With hybrid DFT (HSE06), we obtain for the (101) surface of Au2ZnAt4 (I-42m) (17.1 Å film) an ionization potential (IP) of 5.59 eV.
Calculations on the hexagonal Ba2 Cu1 Li1 P2 (11-20) surface (P-6m2) (10.7 Å film) with WC yield a calculated smallest direct gap of 0.698 eV.
With hybrid DFT (HSE06), we obtain for the cubic Pd1 Zn3 (111) surface (Pm-3m) (8.8 Å film) a calculated VBM–CBM gap of 0.00 eV.
With r2SCAN+D3(BJ), we obtain for the (11-20) surface of Sc2NS (P63/mmc) (5.0 Å film) a mean density of states in a window of roughly ±0.2 eV centred on E_F of 0.782 states/eV per atom.